DFT results

NbRuAu [Cmcm, orthorhombic], V_Au⁰ center, 36-atom simulation cell / r2SCAN / mean outward displacement of first-shell atoms from the defect site -0.063 angstrom / max. displacement of host atoms 0.181 angstrom
Sc₂V₂Ge₂N [I4/mmm, tetragonal], v_Ge⁰ center, 35-atom simulation cell / r2SCAN / mean outward displacement of first-shell atoms from the defect site 0.112 angstrom / max. displacement of host atoms 0.245 angstrom
TaWMoP₃ [Pmm2, orthorhombic], V_W⁰ center (site 1 of 2), 48-atom simulation cell / r2SCAN / mean outward displacement of first-shell atoms from the defect site -0.049 angstrom / max. displacement of host atoms 0.069 angstrom
Cs2OsCl4Br2 [I4/mmm], neutral Os vacancy, 36-atom cell / PBEsol / mean outward displacement of first-shell atoms from the defect site 0.696 angstrom / max. displacement of host atoms 0.799 angstrom
NbReS₂Te₂ [Imm2, orthorhombic], V_Te⁰ center (next to 2 Nb and 1 Re), 36-atom simulation cell / r2SCAN / mean outward displacement of first-shell atoms from the defect site 0.109 angstrom / max. displacement of host atoms 0.161 angstrom
Sc₂Cu₂Bi [P4/mbm, tetragonal], V_Bi⁰ center, 30-atom simulation cell / r2SCAN / mean outward displacement of first-shell atoms from the defect site -0.078 angstrom / max. displacement of host atoms 0.114 angstrom
CsIn₅S₈ [C2/m, monoclinic], V_In⁰ center (site 2 of 3), 28-atom simulation cell / r2SCAN / mean outward displacement of first-shell atoms from the defect site 0.367 angstrom / max. displacement of host atoms 1.797 angstrom
UPdCu₄ [F-43m, cubic], V_Pd⁰ center, 24-atom simulation cell / r2SCAN / mean outward displacement of first-shell atoms from the defect site -0.007 angstrom / max. displacement of host atoms 0.039 angstrom
LiTl2FeF6 [Fm-3m], neutral Fe vacancy, 40-atom cell / r2SCAN / mean outward displacement of first-shell atoms from the defect site 0.308 angstrom / max. displacement of host atoms 1.029 angstrom
RhCu₂Zn₅ [C2/m, monoclinic], V_Zn⁰ center (next to 4 Rh and 8 Zn), 32-atom simulation cell / r2SCAN / mean outward displacement of first-shell atoms from the defect site -0.054 angstrom / max. displacement of host atoms 0.168 angstrom
Ir3RhIn4 [I4/mmm], neutral Ir vacancy (8-fold site), 32-atom cell / r2SCAN / mean outward displacement of first-shell atoms from the defect site -0.063 angstrom / max. displacement of host atoms 0.063 angstrom
CsCoC₄O₄ [I-4, tetragonal], V_C⁰ center, 40-atom simulation cell / HSE06 / mean outward displacement of first-shell atoms from the defect site -0.722 angstrom / max. displacement of host atoms 1.355 angstrom